First-principles data

[DFT-r2SCAN] β-Li3PO4 in Pmn21: theoretical VBM–CBM gap = 6.8 eV [expt.: Li3PO4 (γ, Pnma): band gap = 8.0 eV (single crystal)]
[DFT-r2SCAN] orthorhombic gadolinium chromium oxide (Gd2Cr3O12) in Fddd, no. 70 (remark: the magnetic order is undecided): magnetic moment = 0.0 Bohr magnetons per atom